Computed values

## GaCdSbS in R3m
DFT-r2SCAN results
κ_ph,a (300 K, r2SCAN BTE): 12.05 W/m-K
component of the lattice thermal conductivity tensor along b at 300 K (DFT-r2SCAN, BTE): 12.05 W/m-K
c-axis lattice thermal conductivity at 300 K from the Boltzmann transport equation with r2SCAN: 10.24 W/m-K
phonon mean-free-path at a normalised accumulated thermal conductivity of 0.5 at 300 K (Peierls–Boltzmann equation, r²SCAN): 133.3 nm
Tr(κ_L)/3 of the isotopically pure material at 300 K (BTE, r2SCAN functional): 11.69 W/m-K
four-phonon scattering fraction for heat-carrying modes at 300 K from the Boltzmann transport equation with r2SCAN: 17.0 %

## In2Mg3S6 in C2/m
DFT-PBEsol results
theoretical energy band gap: 1.27 eV

## AlZnNi3Y in P2/m
DFT-r2SCAN results
modulus of rigidity (G): 65 GPa
elastic modulus (E): 168 GPa

## CdZnSi2As4 in I-4
Boltzmann equation in r2SCAN+rVV10 results
lattice thermal conductivity anisotropy ratio κ_max/κ_min at 300 K (BTE, r2SCAN): 1.13
smallest principal value of the lattice thermal conductivity tensor at 300 K from the Boltzmann transport equation with r²SCAN: 10.00 W/m-K
mean phonon Γ/ω (r2SCAN+vdW, 300 K): 0.7 %
average lattice thermal conductivity at 300 K from the Boltzmann transport equation with r2SCAN: 10.89 W/m-K